Y3PN5 (space group I4/mcm) by r2SCAN -> unscreened free-carrier plasma energy ħω_p 2.54 eV, lowest principal unscreened plasma frequency 2.46 eV, energy of the lowest-lying plasmon 1.35 eV, energy width of the transparent range above the plasmon 0.00 eV, αs (opaque sample) 73 %, VLT (10 nm film) 87 %